Rb3Pa2PuO9 in P-3m1
functional: DFT-r2SCAN
Pu-site μ_spin magnitude (incl. SOC): 2.67 μB
net spin magnetic moment including spin–orbit interaction: 2.85 μB per formula unit

Co2SbTe3 in Pm
functional: DFT-r2SCAN
Co 3d partial density of states at the Fermi level per eV per Co atom: 0.42
Sb 5s partial density of states at the Fermi level per eV per Sb atom: 0.059
Sb 5p partial density of states at the Fermi level per eV per Sb atom: 0.17
Te 5s partial density of states at the Fermi level per eV per Te atom: 0.028
Te 5p partial density of states at the Fermi level per eV per Te atom: 0.23

Sr3Ga2N4 in #52
functional: DFT-r2SCAN
DOS effective mass m_d* of the conduction band: 0.28 mₑ
effective density of states in the conduction band at room temperature: 3.7e+18 per cm³
energy offset of the second conduction band from the first: 1.08 eV
hole eff. mass: 4.5 mₑ
m_h* (DOS): 11 mₑ
effective density of states in the valence band at room temperature: 8.9e+20 per cm³

La3Ag2Ga4 in #12
functional: DFT-r2SCAN
La 5d partial density of states at the Fermi level per eV per La atom: 0.94
La 4f partial density of states at the Fermi level per eV per La atom: 0.073
Ag 4d partial density of states at the Fermi level per eV per Ag atom: 0.053
Ga 4s partial density of states at the Fermi level per eV per Ga atom: 0.027
Ga 4p partial density of states at the Fermi level per eV per Ga atom: 0.28